With DFT-r2SCAN, we obtain for Tl3BS3 (P21/m) an average Bader charge of Tl of 0.60 e, an average Bader charge of B of 1.74 e and an average Bader charge of S of -1.18 e.
With DFT-r2SCAN, we obtain for Hf4Ir7Ga6 (Im-3m) an unscreened Drude plasma energy of 2.08 eV, a lowest-energy plasmon of 20.90 eV, a solar absorptance of an opaque sample of 49 %, a VLT (10 nm film) of 14 % and an avg. Im ε_inter for λ from 800 to 2500 nm of 22.
With DFT-HSE06, we obtain for CoBPO₄(OH)₂ (P3₁21, no. 152) a calculated minimum direct band gap of 5.07 eV.
Calculations on Cs₂NaAsF₆ (Fm3̄m, no. 225) with DFT-r2SCAN yield an average Bader charge of Cs of 0.92 e, an average Bader charge of Na of 0.91 e, an average Bader charge of As of 2.00 e and an average Bader charge of F of -0.79 e.
Calculations on YAgZn (C2/m) with DFT-r2SCAN yield a ρ × λ (worst axis) of 19.9 ×10⁻¹⁶ Ω m².
With r²SCAN+rVV10, we obtain for Y₄Sb₃S (Cmmm, no. 65) a volume per atom of 27 Å³ per atom.
Calculations on TaMnB₃ (Cmcm, no. 63) with DFT-r2SCAN yield a total magnetic moment per atom of 0.0 μB/atom.
With r²SCAN+rVV10, we obtain for LuBiTe₃ (R3m, no. 160) a VB1–VB2 splitting of 0.18 eV.